First-principles data

r2SCAN run on LaFe₂Si₂ (No. 139) finished: ΔE_f = -0.48 eV per atom